| formula | space group | system | theory | remark | result |
|---|---|---|---|---|---|
| InGaN2 | P3m1 | -3% uniaxial strain along [0001] | PET-OMAD-S (machine-learned potential) | without LO-TO splitting | highest-frequency Γ mode without LO–TO splitting 655 cm^-1 |
| tetragonal RhNi₂Ag₃ | P4/mmm | - | PBEsol+SOC | - | density of electronic states g(E) within roughly 0.2 eV on either side of the Fermi level 1.405 states/eV per atom; maximum spin magnetic moment on a single atom 0.546 μB; largest single-atom μ_orb (magnitude) 0.056 μB |
| delafossite PdCoO2 | R-3m | +0.75% uniaxial strain along [1-100] | DFT (r2SCAN) | - | frequency of the lowest Γ-point optical mode (negative values denote imaginary frequencies) 162.0 cm^-1 |
| MnHfO3 | R-3 | on the lattice of MnPtO3 | hybrid DFT (HSE06) | - | net magnetization 0.00 Bohr magnetons per atom |
| cubic AuPbBi | F4̄3m | - | DFT (PBEsol) | - | density of electronic states g(E) within roughly 0.2 eV on either side of the Fermi level 0.391 states/eV per atom; average band velocity magnitude at E_F 8.366 10⁵ m/s |
| trigonal SrMn₂Bi₂ | P3̄m1 | same cell size and shape as CaMn₂Bi₂ | WC | - | net magnetization 1.84 Bohr magnetons per atom |
| Cu3Au-type VPt₃ | - | +2% uniaxial deformation along [111], cell otherwise fixed | hybrid DFT (HSE06) | - | frequency of the lowest Γ-point optical mode (negative values denote imaginary frequencies) 111.0 cm^-1 |
| tetragonal RuAsO₄ | I4₁md | - | HISS | - | density of electronic states g(E) within roughly 0.4 eV on either side of the Fermi level 0.197 states/eV per atom |
| triclinic Zn₂GeSiSbP₃ | P1 | - | DFT (r2SCAN) | - | atomic volume 21.3 Å³/atom |
| monoclinic Ag₂CuAl₃ | Pm | - | DFT (r2SCAN) | - | unit-cell parameter a 4.864 Å; unit-cell edge length b 2.917 Å; lattice parameter c 6.533 Å; volumetric mass density 6.452 g cm⁻³; average nearest-neighbor distance ⟨d_NN⟩ 2.636 Å; conventional unit cell angle β 90.21 ° |
| monoclinic GaCl₂I | C2/m | - | r²SCAN+D3(BJ) | - | atomic volume 34.4 Å³/atom |
| tetragonal C₃Si₂ | I4₁/amd | - | DFT (r2SCAN) | - | volumetric mass density 3.277 g cm⁻³; average nearest-neighbor distance ⟨d_NN⟩ 1.726 Å; unit-cell parameter a 2.797 Å; lattice parameter c 23.89 Å; mean bond length between the C site and its 4 nearest neighbours 1.713 Å |
| orthorhombic Ga₂Al₂In₃P₇ | Imm2 | - | hybrid DFT (HSE06) | - | atomic volume 22.5 Å³/atom |
| tetragonal NaZnAsO₄ (sodium zinc arsenate) | I4̄ | [100] axis strained uniaxially by +2% | hybrid DFT (HSE06) | - | calculated electronic band gap 4.94 eV |
| SiH3Br | Cmc21 | at 3 GPa | HSE06+D3 | - | maximum distance from Br to its first-shell neighbors 2.239 Å; relative volume variation -22.20 % |
| tetragonal SrCoAl₆ | P4/mmm | - | PBEsol+DMFT | - | largest paramagnetic-state d-shell local moment at long times 0.122 μB; max. instantaneous d moment 1.303 μB; quasiparticle mass renormalization 1.131 |
| trigonal InGa₃P₂As₂ | P3m1 | at a pressure of 1 GPa | vdW-DF2 | - | frequency of the lowest Γ-point optical mode (negative values denote imaginary frequencies) 41.70 cm^-1 |
| trigonal GaAl₃B₂Sb₆ | P3m1 | - | DFT (r2SCAN) | - | frequency of the lowest Γ-point optical mode (negative values denote imaginary frequencies) 35.15 cm^-1 |
| triclinic ZnGa₂SeSTe₂ | P1 | -1% equibiaxial strain in (100) | MS2 | - | calculated electronic band gap 1.62 eV |
| MnP-type platinum monogermanide | Pnma | -3% equibiaxial strain in (001) | PET-OMat-S (machine-learned potential) | - | strain-induced change in total energy 19.39 meV/atom; mean in-plane stress σ_∥ (positive = tensile) -6.255 GPa |
| rhombohedral Pb₃Ge₅ | R3m | - | vdW-DF-C09 | - | density of electronic states g(E) within roughly 0.2 eV on either side of the Fermi level 0.371 states/eV per atom |
| MgHgSn2P4 | I-4 | +1.6% uniaxial strain along [001], other dimensions held | DFT (PBEsol) | without LO-TO splitting | highest-frequency Γ mode without LO–TO splitting 354 cm^-1 |
| cubic LiTaOsPb | F4̄3m | - | PET-OMat-S (machine-learned potential) | - | bulk modulus B 162 GPa |
| tetragonal CuHg₂BS₄ | I4̄ | [100] axis strained uniaxially by -0.75% | DFT (r2SCAN) | - | strain-induced change in total energy 0.196 meV/atom; axial stress under uniaxial loading (tensile positive) -0.435 GPa |